clean Cu(110), ordered monolayer of the amine C10H6F17N (R-NH2 → RNH2*, R = 1H,1H,2H,2H-perfluorodecyl), 3.19 molecules per square nanometre, with 2 in the computational cell | rev-vdW-DF2 (remark: this kind of calculation missed its lab check) | monolayer thickness (from the uncoated surface's top atom to the molecules', not counting H) 12.6 Å